optB88-vdW//rev-vdW-DF2 gives the reaction MoOCl4(g) + 3 CH3OH(g) → Mo(s) + 3 HCHO(g) + 4 HCl(g) + H2O(g) (remark: this method missed its lab check, putting depositions too far uphill) a ΔE<sub>el</sub> for the reaction of 4.49 eV, a thermodynamic driving force as ΔG of reaction at 200 °C, each gas at 1 bar of 1.28 eV, a thermodynamic driving force as ΔG of reaction at 300 °C, each gas at 1 bar of 0.74 eV and a thermodynamic driving force as ΔG of reaction at 400 °C, each gas at 1 bar of 0.20 eV.
r2SCAN+rVV10//rev-vdW-DF2 predicts that the reaction Ru(Me-amd)2(CO)2(g) + 8 O3(g) → Ru(s) + 4 CO2(g) + 4 HCN(g) + 2 CO(g) + 7 H2(g) + 8 O2(g) (Me-amd: N,N'-dimethylacetamidinate) (remark: this method missed its lab check, putting depositions too far uphill) has a ΔE<sub>el</sub> for the reaction of -19.45 eV, a thermodynamic driving force as ΔG of reaction at 200 °C, each gas at 1 bar of -31.58 eV, a thermodynamic driving force as ΔG of reaction at 300 °C, each gas at 1 bar of -33.76 eV and a thermodynamic driving force as ΔG of reaction at 400 °C, each gas at 1 bar of -35.92 eV.